DFT results

* AgInSnO4 (Pmc21): PBE calculated electronic band gap 0.0 eV